Crystal & Symmetry & Case & Method & Remark & Result \\
\hline
cubic ordered Hg$_{0.5}$Zn$_{0.5}$In$_{2}$Se$_{4}$ & No. 216 & neutral indium vacancy & r²SCAN+rVV10 & - & net magnetic moment of the vacancy supercell relative to the pristine supercell 1 μ_B \\
trigonal Sc$_{2}$HfFe$_{5}$Co & No. 164 & - & r²SCAN & - & net magnetization 1.15 μB per atom \\
rhombohedral Pb$_{2}$La$_{15}$Ga$_{2}$Al$_{13}$O$_{48}$ & No. 146 & (0001) facet & r²SCAN & may be polar & E$_{surf}$ 1.58 J/m^2 \\
trigonal Sc$_{7}$Ta$_{8}$N$_{16}$ & No. 164 & (10-12) facet & r²SCAN & - & workfunction 3.31 eV \\
monoclinic MgSc$_{4}$Al$_{6}$O$_{16}$ & No. 12 & - & PBE0 & - & mean atomic volume 11.2 Å³ per atom \\
rhombohedral YZrN$_{2}$ & No. 166 & - & r²SCAN & - & crystallographic density D$_{x}$ 6.57 g/cc; E$_{coh}$ per atom 6.82 eV per atom; density of states at the Fermi level 0.233 per eV per atom \\
monoclinic SrNdScGeO$_{6}$ & No. 7 & - & HSE06 & 4f levels left out & calculated minimum direct energy gap 6.18 eV \\
rhombohedral AuRhS$_{2}$ & No. 160 & (10-14) facet & r²SCAN+rVV10 & perhaps lowered by a distortion & E$_{surf}$ 0.75 J/m^2 \\
monoclinic BaMg(PO$_{4}$)F & No. 14 & (10-2) facet & r²SCAN & about 1.0 eV less on a face of like energy & semilocal ionization energy 6.97 eV; CBM depth below vacuum (semi-local functional) 1.26 eV \\
Mg31GaAsSe31 & R3m & - & HSEsol & - & calculated bandgap 2.79 eV \\
monoclinic LiMg$_{4}$AlV$_{4}$O$_{10}$ & No. 11 & - & r²SCAN+U & - & compression modulus 172 GPa \\
beta-hafnium oxyphosphate & - & - & r²SCAN & - & net magnetization 0.00 μB per atom \\
trigonal Co$_{7}$Ge$_{2}$ & No. 164 & (10-10) facet & r²SCAN & - & E$_{surf}$ 2.11 J/m^2 \\
rhombohedral Ba$_{3}$PbSn$_{4}$O$_{12}$ & No. 160 & - & r²SCAN & - & ΔE$_{f}$ -2.23 eV per atom \\
orthorhombic bismuth sesquioxide (Bi$_{2}$O$_{3}$) & No. 18 & (010) facet & r²SCAN & - & E$_{surf}$ 0.37 J/m^2 \\
Sr8Hf3Ge5O24 & I41/a & - & an optimally tuned hybrid with spin-orbit coupling & - & calculated bandgap 6.12 eV \\
tetragonal LuScTi$_{4}$Ni$_{8}$Pd$_{10}$ & No. 123 & (201) facet, no spin & r²SCAN & - & workfunction 4.21 eV \\
Fe12Sb2O21 & P2/c & - & r²SCAN+U & - & mean atomic volume 11.0 Å³ per atom \\
orthorhombic Zr$_{2}$TaC$_{3}$ & No. 71 & slab: large & r²SCAN & - & ΔE_H* (r2SCAN) -0.21 eV; ΔE_S* (r2SCAN) -1.48 eV; r2SCAN adsorption energy of H relative to that of S 1.27 eV \\
monoclinic Li$_{2}$CaLuMgAlN$_{4}$ & No. 14 & - & HSE06 & - & calculated minimum direct energy gap 2.84 eV; calculated E$_{g}$ (with SOC) 2.82 eV \\
La12Pd24Zn8Ga & Pm-3m & - & r²SCAN & - & compression modulus 95 GPa \\
CsHf10RhZn3Bi4 & P4mm & - & r²SCAN+rVV10 & - & ΔE$_{f}$ -0.32 eV per atom \\
rhombohedral Cu$_{15}$O$_{8}$ & No. 166 & (10-11) facet, slab: large & r²SCAN & - & ΔE_H* (r2SCAN) -0.60 eV; ΔE_S* (r2SCAN) -0.52 eV; r2SCAN adsorption energy of H relative to that of S -0.08 eV \\
trigonal LiB$_{8}$N$_{8}$ & No. 156 & - & r²SCAN+D4 & - & crystallographic density D$_{x}$ 2.32 g/cc; decomposition energy ΔE$_{d}$ (compound minus competing phases) 103 meV atom⁻¹; density of states at the Fermi level 0.21 per eV per atom \\